First-principles data

* monoclinic AuInS in No. 14: r²SCAN electron density of states mass 1.3 m_e, effective density of conduction states at 300 K 3.9e+19 per cm³, distance to the next conduction band 0.12 eV, hole mass 0.41 m_e, hole density of states mass 1.0 m_e, effective density of valence states at 300 K 2.5e+19 per cm³
* hexagonal Zr3Rh2AuZn3 in No. 189: r²SCAN field gradient Vzz (Zr) 3.67 ×10²¹ V/m², field gradient's asymmetry (Zr) 0.65, quadrupole coupling size (Zr) 15.6 MHz, highest NQR line (Zr) 4.38 MHz, field gradient Vzz (Rh) 13.9 ×10²¹ V/m², field gradient's asymmetry (Rh) 0.00
* monoclinic Au3Zn2In2 in No. 12: r²SCAN reflectance (450 nm) 67 %, reflectance (550 nm) 73 %, reflectance (633 nm) 76 %, reflectance (650 nm) 76 %
* orthorhombic La2NiScS5 in No. 36: r²SCAN mean Bader basin volume (La) 20.2 Å³, mean Bader basin volume (Ni) 12.4 Å³, mean Bader basin volume (Sc) 10.3 Å³, mean Bader basin volume (S) 25.1 Å³
* CsCl-type ZrCu: r²SCAN shear modulus 40.3 GPa, Young's modulus 109 GPa, Poisson ratio 0.36, density 7.40 g/cm³, hydrostatic bulk modulus 126 GPa, universal anisotropy index 0.19; vs measured: ZrCu (amorphous): shear modulus 31.3 GPa, Young's modulus 85.3 GPa (293 K), Poisson's ratio 0.36 (metallic glass), bulk modulus 121.5 GPa (ultrasonic velocity); ZrCu (amorphous, metallic glass): density 7.33 g/cm³
* Rb3AcPu2O9 in P-3m1: r²SCAN formation energy -2.67 eV per atom
* rhombohedral Ca2Mn2Zn15 in No. 166: r²SCAN mean Bader charge (Ca) 1.36 e, mean Bader charge (Mn) 0.34 e, mean Bader charge (Zn) -0.23 e
* rhombohedral Ag3CmS3 in No. 148: r²SCAN sizes of spin moments (with spin-orbit coupling, Cm) 6.50 μB